Simulation summary

formula; space group; functional; mean separation ⟨d⟩ between cobalt and its 5 closest neighbors [Å]
V₄CoTiHf₂Ge₄; Amm2; r2SCAN; 2.610